First-principles data

According to transition-state theory on ωB97M-V//r2SCAN+rVV10 (no better than guessing on published processes), the initial uptake of dichlorobis(cyclopentadienyl)hafnium with no inhibitor on dimerized Si(100) (2×1) with one Si-H bond on every dimer atom vs. a-SiO$_{2}$ with [OH] = 4.1 nm⁻² (precursor at 10 Pa) (remark: r2SCAN+rVV10 missed its lab check on sticking probabilities; first steps on ideal surfaces, not a film's selectivity; one patch of a glass that a learned potential made; the limits are for a further step that takes 1 s or no time; the reference surface relaxed to a lower form; the slab has a lower form; this approach missed its lab check on selectivity; uptake on SiO2 may be too low) has a lower bound on log10 of the ratio of the uptake rate on H-terminated Si to that on SiO$_{2}$ at 150 °C of -26.5, a lower bound on log10 of the ratio of the uptake rate on H-terminated Si to that on SiO$_{2}$ at 250 °C of -19.3, a lower bound on log10 of the ratio of the uptake rate on H-terminated Si to that on SiO$_{2}$ at 350 °C of -16.0, an upper limit of log10 selectivity (ratio of uptake rates) for H-terminated Si over SiO$_{2}$ at 150 °C of -12.3, an upper limit of log10 selectivity (ratio of uptake rates) for H-terminated Si over SiO$_{2}$ at 250 °C of -9.6 and an upper limit of log10 selectivity (ratio of uptake rates) for H-terminated Si over SiO$_{2}$ at 350 °C of -7.8.